Calculated properties

Task: estimate the PBEsol+D3(BJ) result for 3R-CCl$_{2}$Lu$_{2}$ (+2% uniaxial strain along [1-100], other dimensions held).
Answer: calculated band gap 0.78 eV

Task: estimate the HSE result for BaGe$_{7}$P$_{10}$ in No. 1.
Answer: calculated band gap 1.37 eV

Task: estimate the LDA result for CaF$_{6}$Ni in No. 148 (+2.4% biaxial strain in the (11-20) plane).
Answer: calculated band gap 1.53 eV

Q: What does SOGGA give for In$_{2}$Sb$_{4}$SnZn in No. 38?
A: The calculated band gap is 0.00 eV.

Q: What does HSE give for Mo$_{2}$PtW in No. 38?
A: The calculated band gap is 0.00 eV.

Task: estimate the HSE03 result for Al$_{12}$W in No. 204.
Answer: calculated band gap 0.00 eV

Q: What does GW (G₀W₀@PBEsol) give for BeSeTeZn in No. 17?
A: The calculated band gap is 2.39 eV.

Q: What does GGA-PBEsol give for In$_{3}$NP$_{2}$ in No. 156 (-1.6% biaxial strain in the (0001) plane)?
A: The calculated band gap is 0.00 eV.

Q: What does GGA-PBEsol give for As$_{2}$PtRb$_{4}$ in No. 166 (at 3 GPa)?
A: The calculated band gap is 0.00 eV.

Q: What does LDA give for ordered PdSi$_{1.5}$Ge$_{0.5}$ in No. 224?
A: The calculated band gap is 0.00 eV.

Task: estimate the HSEsol result for LiCd2GaS4 in I-4 (+4.5% biaxial strain in the (001) plane, other dimensions held).
Answer: calculated band gap 2.49 eV

Q: What does QSGW give for BGaN$_{2}$ in No. 187?
A: The calculated band gap is 3.65 eV.

Task: estimate the HSE result for Li$_{7}$O$_{6}$Ta in No. 146 (+3% shear strain between [11-20] and [1-100]).
Answer: calculated band gap 6.13 eV

Q: What does vdW-DF3-opt1 give for C24H18N6 in P-1 (remark: doubtful: the gap is so narrow that the bands may be crossed or inverted)?
A: The calculated band gap is 0.10 eV.

Q: What does r²SCAN-L give for Al$_{4}$AsGa$_{3}$P$_{6}$ in No. 160 (+2.4% biaxial strain in the (0001) plane)?
A: The calculated band gap is 1.53 eV.

Q: What does WC give for AuMn$_{2}$RuSb$_{2}$ in No. 115 (+3% uniaxial strain along [110])?
A: The calculated band gap is 0.00 eV.